Simulation summary

When an unsupported (011) nanosheet comprising 8 cationic layers of orthorhombic Pca21-HfO2 (bulk P along [001], H2O surface density of 3 per 37 Å² on each of the two faces) is calculated with r2SCAN+rVV10 (remark: not checked against measurements; includes the effect of the field from its faces' net charge), the surface excess energy per unit area relative to the parent crystal and gaseous H2O at 0 K, averaged over both sides is 0.080 J m⁻² and the energy with respect to the bulk monoclinic (P21/c) phase and isolated H2O at 0 K is 67.9 meV per cation. When an unsupported (001) nanosheet comprising 6 cationic layers of orthorhombic Pca21-ZrO2 (c as the polar axis, biaxial strain of +3%, OH⁻/H⁺ adsorbed on the positive/negative polar surfaces, 1 each per 28 Å²) is calculated with PBEsol on r2SCAN+rVV10 geometries (remark: not checked against measurements; includes the effect of the field from its faces' net charge), the excess energy per surface area (mean of both faces, relative to the equally strained crystal and free H2O at 0 K) is 1.114 J/m² and the energy relative to the bulk monoclinic (P21/c) phase without strain and free H2O at 0 K is 466.6 meV per cation.